When Al₂Pt₄MnMg (R3̄m) is calculated with r²SCAN, the mean Bader atomic volume of magnesium is 4.8 Å3, the mean Bader atomic volume of manganese is 9.7 Å3, the mean Bader atomic volume of platinum is 23.1 Å3 and the mean Bader atomic volume of aluminum is 5.5 Å3.
When Co3Ta2S8 (Pbam) is calculated with r²SCAN, the mean Bader atomic volume of cobalt is 10.9 Å3, the mean Bader atomic volume of tantalum is 11.9 Å3 and the mean Bader atomic volume of sulfur is 23.3 Å3.